DFT results

At the PBEsol level, a (110) superlattice of rutile TiO2 and ZrO2 (3 and 1 cation planes in turn, stress-free, space group Pm, the ideal rutile cell's axes a ≤ b, single domain at 0 K and fixed strain) (remark: the same calculation in r2SCAN+rVV10 missed its lab check; the rutile cell can't hold a distortion that may lower it; functionals give different space groups; the cell is polar, so this may be a frozen ferroelectric's response; undoped rutile TiO2 comes out much too soft) shows a smallest principal static dielectric constant εs,min of 26.8, a middle eigenvalue of the static dielectric tensor of 117 and a static dielectric constant κ along the highest-permittivity principal axis of 164.
According to PBEsol ΔSCF on r²SCAN geometries, Pd on Hf's site in monoclinic HfO2 (P21/c) (charge -2, atom: O with 1 Pd at 1.97 Å and 2 Hf at 1.99 to 2.12 Å, 2.0 Å from the defect) (remark: such values missed their lab check) has an O 1s binding energy shift with respect to the corresponding site in the pristine bulk of -0.48 eV and an O 1s core-level binding energy shift relative to the average over O sites in the perfect crystal of -0.71 eV.
According to r²SCAN+rVV10, one NO molecule in fluorosilicate glass (SiOF) with 7% F (modelled as Si36F8O68) (at one cell's lowest site, centred 2.95 Å from the nearest atom of the undisturbed glass, closest contact N to O 2.88 Å, at rest) (remark: the glass is a bond-switching model; the search can miss sites where the gas takes an electron or reacts) has a total Bader charge of the molecule of -0.01 e, a fraction of the free-molecule spin retained on the molecule of 0.97, an intramolecular bond length of 1.165 Å, a largest shift in position of a host atom of 0.06 Å and a strain energy E_strain of the host glass of 0.00 eV.
According to HSE06 on r²SCAN geometries, a Ga atom (neighbours O at 1.82, 1.83 and 1.91 Å; nearest metal Ga at 2.81 Å; 2.03 Å from the defect) with the most spin in its sphere at an O vacancy (charge +1; the missing O was bonded to 1 In, 1 Ga and 1 Zn; nearest metals Ga at 2.0 Å, Zn at 2.2 Å, In at 2.3 Å, In at 2.9 Å and Zn at 3.2 Å) in amorphous In-Ga-Zn oxide (In:Ga:Zn = 2:1:3) (remark: a learned potential made the glass; this form is never the stable one in HSE06) has a Ns↑ − Ns↓ in the atom's PAW sphere of 0.082 electrons, a p-electron spin moment of the atom within its PAW sphere of 0.099 electrons and a spin-up minus spin-down d occupation in the atom's PAW sphere of 0.006 electrons.